formula	symmetry	case	functional	remark	result
Mg₄Zr₄Pd₇Pt	Cm	-	DFT-r2SCAN	-	formation energy -0.72 eV per atom
Ta2W3Ni	C2	at 8 GPa	SCAN+rVV10	-	density of states within about 0.2 eV of the Fermi level 0.823 states/eV per atom
copper(II) aluminate spinel	-	uniaxial strain ε = +1% along [111]	MACE-MPA-0 (machine-learned potential)	-	energy relative to the unstrained cell 0.731 meV/atom; uniaxial stress, positive in tension 2.412 GPa
Pb₂Ti₂O₅	P4/mmm	-	LAK	-	theoretical band gap 0.00 eV
TaW3S5Se3	Cm	+1% biaxial strain in the (100) plane	vdW-DF-cx	-	density of states within about 0.4 eV of the Fermi level 0.250 states/eV per atom
Pb₂ZnSe₂Te	I-4m2	-	AM05	doubtful: the gap is so narrow that the bands may be inverted	hole mass (harmonic mean over directions) 0.423 m_e
Mn4Si7	P-4c2	+0.8% uniaxial strain along [001]	LAK	doubtful	hole mass (harmonic mean over directions) 2.475 m_e
PbH₂S₂	P-3m1	-	revPBE0	-	theoretical smallest direct gap 4.072 eV